Calculated properties

| Crystal | Space group | Case | Method | Remark | Result |
|---|---|---|---|---|---|
| ThAsS (101) | #129 | 7.2 Å slab | HSE06 | doubtful: it includes the strain energy of another functional's geometry | specific surface energy 0.89 J/m2 |
| CuAgLa2 (100) | #31 | 9.4 Å slab | HISS+SOC | - | theoretical E_gap 0.00 eV |
| Pt5TiP | #123 | Va_Ti[0] center, 28 atoms per supercell | r2SCAN | - | mean radial displacement of the defect's first coordination shell (positive outward) -0.005 Å; largest atomic shift in the host crystal 0.017 Å |
| SrCrNiP2 | I-4m2 | (100) surface, 3.8 Å film | PBEsol | - | density of states within about 0.2 eV of the Fermi energy 0.545 states/eV per atom; spin polarisation in the vicinity of the Fermi level 49.44 %; largest single-site spin moment (m_max) 2.190 μB |